First-principles data

Task: estimate the r2SCAN+rVV10 result for NiMnS2 (I-42d).
Answer: net magnetic moment μ 0.75 μ_B/atom

Q: What does r2SCAN meta-GGA give for K2CaZr(C2O4)4·8H2O (I-4)?
A: The net magnetic moment μ is 0.00 μ_B/atom.

Q: What does r2SCAN+rVV10 give for MnWSiS6 (I222)?
A: The net magnetic moment μ is 0.00 μ_B/atom.

Task: estimate the r2SCAN meta-GGA result for CoNi3Ge2 (P-3m1).
Answer: net magnetic moment μ 0.00 μ_B/atom

Task: estimate the r2SCAN meta-GGA result for KMn2H6 (Fm-3m).
Answer: net magnetic moment μ 1.00 μ_B/atom

Task: estimate the r2SCAN meta-GGA result for NaNdMnWO6 (P2_1) (remark: 4f moments left out).
Answer: net magnetic moment μ 0.00 μ_B/atom

Q: What does r2SCAN+U+rVV10 give for tin dioxide (I4/m)?
A: The net magnetic moment μ is 0.00 μ_B/atom.

Task: estimate the r2SCAN meta-GGA result for Mg2Ta2O5 (P-3).
Answer: net magnetic moment μ 0.00 μ_B/atom